According to r²SCAN+rVV10, the Ag(111)–MoSi-terminated A15-structured Mo3Si(001) interface has a work of separation of 2.61 J/m^2, an adhesion work (no more than twice the surface energy of the metal) of 2.48 J/m^2, a θ_c of 0 ° and an interlayer distance at the interface of 2.37 angstrom.

At the r²SCAN+rVV10 level, KDyS2(0001) on top of V2O5(001) shows a work of separation of 0.61 J/m^2, a minimum interfacial distance of 2.58 angstrom and an interface dipole of -4.99 eV.

At the r²SCAN+rVV10 level, Pd5B2(11-1) on top of RbBr(100) (remark: this method failed a lab check: work of separation) shows a work of separation of 0.59 J/m^2.

At the r²SCAN+rVV10 level, TiAl3(112) on top of CaO2(001) (remark: this method failed a lab check: work of separation) shows a work of separation of 7.96 J/m^2.

At the r²SCAN+rVV10 level, RbSmS2(0001) on top of ε-GaSe(0001) shows a work of separation of 0.15 J/m^2, a minimum interfacial distance of 3.38 angstrom and an interface dipole of -1.44 eV.

According to r²SCAN+rVV10, LaCd(110) on top of Sc2O3(110) (remark: this method failed a lab check: work of separation) has a work of separation of 1.27 J/m^2.

At the r²SCAN+rVV10 level, P(010) on top of NdRhO3(100) shows a work of separation of 1.09 J/m^2, a minimum interfacial distance of 1.54 angstrom and an interface dipole of 0.30 eV.

According to r²SCAN+rVV10, SrMoO4(001) on top of SrMg2As2(0001) has a work of separation of 0.92 J/m^2, a minimum interfacial distance of 1.98 angstrom and an interface dipole of -0.19 eV.

At the r²SCAN+rVV10 level, ZrH2(101) on top of GaTe(20-1) (remark: this method failed a lab check: work of separation) shows a work of separation of 0.45 J/m^2.

According to r²SCAN+rVV10, P-62m CaP(10-10) on Pnnm OsP2(001) has a work of separation of 2.15 J/m^2, a minimum interfacial distance of 2.25 angstrom and an interface dipole of -2.25 eV.

According to r²SCAN+rVV10, P42/mnm CoGa3(111) on Pm-3m SmRh(111) has a work of separation of 3.29 J/m^2, a minimum interfacial distance of 2.39 angstrom and a work function of the film minus that of the substrate of 0.37 eV.

According to r²SCAN+rVV10, Al3Sc(111) on IrO2(100) (rutile structure) (remark: the interface didn't stay intact; this method failed its lab check) has a work of separation of 5.61 J/m^2, an adhesion work (no more than twice the surface energy of the metal) of 3.00 J/m^2 and a θ_c of 0 °.

According to r²SCAN+rVV10, Pnma SnS(100) on P-3m1 MgI2(0001) has a work of separation of 0.22 J/m^2, a minimum interfacial distance of 3.77 angstrom and an interface dipole of 0.17 eV.

According to r²SCAN+rVV10, Ta5Si3(110) on top of YNiSb(110) (remark: this method failed a lab check: work of separation) has a work of separation of 2.99 J/m^2.

At the r²SCAN+rVV10 level, CuAu3(111) on top of SiC2N4(111) (remark: this method failed a lab check: work of separation) shows a work of separation of 0.59 J/m^2.

At the r²SCAN+rVV10 level, SrZnO2(100) on top of AlGa3N4(010) [wurtzite (11-20)] shows a work of separation of 1.27 J/m^2, a minimum interfacial distance of 1.77 angstrom and an interface dipole of -2.07 eV.